First-principles data

Task: estimate the DFT (r2SCAN) result for Hf4Co2NiPt in Pm (at 20 GPa).
Answer: lattice parameter a 5.065 angstrom, unit cell dimension b 4.041 angstrom, lattice parameter c 6.157 angstrom, D_calc 15.12 g/cm3, average nearest-neighbor distance 2.562 angstrom and shortest Ni nearest-neighbour distance 2.586 angstrom

Q: What does DFT-PBEsol give for Zr₂Au₄Mg₃ in P3̄m1, No. 164?
A: The N(E) within ~0.2 eV of E_F is 0.490 states/eV per atom.